crystal, symmetry, case, theory, remark, substitution energy [eV]
UNi4Zn, F-43m, "Hf substituting for U, 1 in 4", DFT (PBEsol), -, -1.23
TiGeN2O, "Cc, monoclinic", "Ge-site Ga, 1 in 6", optPBE-vdW, doubtful: it includes the strain energy of another functional's geometry, 1.10